Calculated properties

| formula | space group | system | method | remark | result |
|---|---|---|---|---|---|
| bixbyite In2O3 | Ia-3 | interstitial F, charge -1, no free-carrier scattering, 1e20 defects/cm³ | r2SCAN + T-matrix and Boltzmann transport | this method missed its lab check on dopants that give free carriers; the defect's scattering is probably a little low | reduction of the lattice thermal conductivity at 300 K 6.4 %; added thermal resistivity at 300 K 5.1 m K/kW |
| CaZn2 | P63/mmc, No. 194 | r2SCAN-relaxed structure | r2SCAN + Boltzmann transport with a constant mean free path | this method missed its lab check | ordinary weak-field Hall coefficient at 295 K (negative if electron-like) (field along a) 2.51 ×10⁻¹⁰ m³/C; ordinary weak-field Hall coefficient at 295 K (negative if electron-like) (field along c) 0.872 ×10⁻¹⁰ m³/C; ordinary weak-field Hall coefficient at 295 K (negative if electron-like) (averaged over directions) 1.96 ×10⁻¹⁰ m³/C |
| a single Ta adatom on bare TiN(111), ending in Ti | - | - | rev-vdW-DF2 | - | distance to the nearest Ti atom (at its lowest site) 2.61 Å; height above the clean surface's outermost atom (at its lowest site) 1.99 Å; Bader charge (at its lowest site) -0.63 e; magnitude of its Hirshfeld spin moment (at its lowest site) 1.49 μB |
| Ru (0001), bare | - | tetrakis(dimethylamido)hafnium adsorbed on a full inhibitor layer of HCOOH (bound by HCOOH → CHO2* + ½ H2; 7.6 per nm²), 1.57 nm² of surface per supercell | optB88-vdW//r2SCAN+rVV10 | not checked against measurements | molecular adsorption energy (negative if bound) -1.11 eV |
| the aqueous cleavage of the In-O bond of In(OH)2(H2O)-OIn(OH)2(H2O) (a cluster model of In2O3) by water | - | 3 further explicit waters, in pure water, hydrolysis | r2SCAN-D4/SMD//B3LYP-D4 | this method missed its lab check; the metal has fewer neighbors than in many solids, so may react far more easily than its film; the metal may hold too few waters; ωB97M-V's barriers on metals are below measured ones; forms with a further bridge, which can be much lower, were left out | Gibbs energy barrier at 25 °C (largest rise from the reactants or any minimum reached first) 37.9 kJ/mol; log10 of the Eyring rate per bond in s⁻¹ (25 °C, in pure water) 6.1 |
| reaction of adsorbed HF with adsorbed O to form adsorbed OH and adsorbed F on copper (111) | - | - | rev-vdW-DF2 | not checked against measurements | reaction energy (each species adsorbed separately) -0.80 eV |
| an isolated pair of neutral Mg and W atoms | - | lowest electronic state found, relative to the separate atoms | scalar-relativistic LDA | not checked against measurements; lacks spin-orbit coupling, which matters here | interaction energy (0.9 Å apart) 161.4 eV; interaction energy (1 Å apart) 105.4 eV; interaction energy (1.1 Å apart) 69.52 eV; interaction energy (1.2 Å apart) 45.23 eV; interaction energy (1.3 Å apart) 29.65 eV; interaction energy (1.4 Å apart) 19.83 eV |
| neutral H atom interacting with a neutral Bi atom in vacuum | - | lowest electronic state found, head-on collision, vs. center-of-mass energy | scalar-relativistic PBE0 | not checked against measurements; lacks spin-orbit coupling, which matters here | distance of closest approach (at 1 eV) 1.283 Å; distance of closest approach (at 3 eV) 1.198 Å; distance of closest approach (at 10 eV) 1.028 Å; distance of closest approach (at 30 eV) 0.816 Å; distance of closest approach (at 100 eV) 0.574 Å |